First-principles data

Formula	Space group	Method	Result
orthorhombic SnC2O6	C222	DFT (LDA)	heat of formation -1.29 eV/atom
tetragonal MnPtNi6	P4/mmm	PET-OMat-S (machine-learned potential)	frequency of the lowest Γ-point optical mode (negative values denote imaginary frequencies) 117.1 1/cm